wurtzite AlN (space group P6_3mc), complex formed by zirconium replacing aluminum and carbon replacing nitrogen, charge-state-specific ground-state geometry by HSE06 (remark: not checked against measurements) -> minimum principal component of the elastic dipole tensor, charge state +1, Fermi level at the valence band maximum (positive for expansion) 12.8 eV, intermediate principal value of the elastic dipole tensor (positive = expansive) for charge state +1, Fermi level at the VBM 16.0 eV, highest principal component of the elastic dipole tensor, P_max (charge state +1, Fermi level at the valence band maximum, positive for expansion of the host) 16.0 eV
monoclinic Ga2O3, complex formed by sulfur replacing oxygen and carbon replacing oxygen, charge-state-specific ground-state geometry by HSE06 (remark: not checked against measurements) -> lowest principal value of the force dipole tensor at defect charge q = 0 (positive when it dilates the crystal) 8.1 eV, intermediate principal elastic dipole component, charge 0 (sign convention: positive = expansive) 19.5 eV, P_1 in the 0 charge state (elastic dipole principal values ordered P_1 ≥ P_2 ≥ P_3, positive for dilatation of the crystal) 24.1 eV
polar orthorhombic HfO2 (space group Pca2_1), complex formed by magnesium replacing hafnium and magnesium replacing hafnium, charge-state-specific ground-state geometry by DD-r²SCAN (remark: not checked against measurements) -> minimum principal component of the elastic dipole tensor, charge state -2, Fermi level at the valence band maximum (positive for expansion) -2.8 eV, intermediate principal value of the elastic dipole tensor (positive = expansive) for charge state -2, Fermi level at the VBM 9.2 eV, highest principal component of the elastic dipole tensor, P_max (charge state -2, Fermi level at the valence band maximum, positive for expansion of the host) 13.4 eV
HfZrO4 (space group Pc), Al on Zr's site next to Ta on Hf's site, an ordered alloy, in its lowest form at each charge by HSE06 (remark: not checked against measurements) -> minimum principal component of the elastic dipole tensor, charge state -2, Fermi level at the valence band maximum (positive for expansion) -4.7 eV, intermediate principal value of the elastic dipole tensor (positive = expansive) for charge state -2, Fermi level at the VBM 0.0 eV, highest principal component of the elastic dipole tensor, P_max (charge state -2, Fermi level at the valence band maximum, positive for expansion of the host) 9.9 eV